First-principles data

| compound | system | functional | remark | Bader charge of Ir (ground state) [e] | Bader charge of Ir (with the core hole, counting its charge) [e] |
|---|---|---|---|---|---|
| (111) surface of iridium with 25% of its fcc hollows occupied by oxygen in a 2×2 superstructure | surface Ir atom (bonded to 9 Ir, and to C of the adsorbate; 1.2 Å below the adsorbate-free surface's top heavy atom) beside intact adsorbed HCHO, adsorbed at an areal density of 0.98/nm² | r2SCAN on r2SCAN+rVV10 geometries | at best metastable, as a reacted form is lower | 0.04 | -0.13 |